First-principles data

DFT-PBEsol predicts that CuAuO in P2_1/m, #11 has a cell volume per atom of 14.7 Å³ per atom.
PET-OMAD-S (machine-learned potential) gives AlGa2P3 in Cm, #8 (+1% (010) biaxial strain) a cell volume per atom of 20.5 Å³ per atom.